Calculated properties

CuAgIrBr$_6$ (R3), ε$_{biax}$ = +2.4% in the (0001) plane by r²SCAN+D3(BJ) => net moment 0.11 μB per atom
U3O8 (Cmmm), +1.5% biaxial strain in the (010) plane by DFT (PBEsol) => net moment 0.18 μB per atom
CoCuAg (I4mm), at 8 GPa by r²SCAN+rVV10 => net moment 0.59 μB per atom
CrRuP (Pnma), at 7.5 GPa by DFT (PBEsol) => net moment 0.00 μB per atom
Ti$_2$O$_3$ (titanium(III) oxide) (Ia-3) by vdW-DF-C09 => net moment 0.35 μB per atom
Bi$_2$Mo$_2$O$_7$ (Fd-3m) by HSE06 hybrid DFT => net moment 0.36 μB per atom
IrCo$_2$Cu$_2$Al (Imm2), at 12 GPa by HSE06 hybrid DFT => net moment 0.77 μB per atom
CuFeBr2I2 (P1), -1% biaxial strain in the (001) plane by r²SCAN+rVV10 => net moment 0.00 μB per atom
Ruddlesden–Popper Sr$_3$V$_2$O$_7$, at 1.5 GPa by r2SCAN meta-GGA => net moment 0.17 μB per atom
KCrF$_6$ (R-3), 120° spiral spin structure by r2SCAN meta-GGA => net moment 0.00 μB per atom
Mn$_2$Zn$_2$N (P4/mmm) by MGGAC (remark: doubtful) => net moment 1.39 μB per atom
Mn$_2$InN (P6$_3$/mmc) by PBEsol+SOC (remark: not the ground state) => net moment 0.82 μB per atom
U$_2$Mn (P6/mmm) by PBEsol+SOC => net moment 0.40 μB per atom
BaAl$_2$V$_2$O$_8$ (P-3) by HSE06 hybrid DFT => net moment 0.15 μB per atom
half-Heusler NiMnSb (F-43m), +1.5% biaxial strain in the (001) plane by r2SCAN meta-GGA => net moment 1.35 μB per atom [measured: unstrained NiMnSb (cubic, F-43m): saturation moment per atom 1.31 μB]
Ca2OsBiO6 (R-3), -3% biaxial strain in the (0001) plane by mBJ => net moment 0.30 μB per atom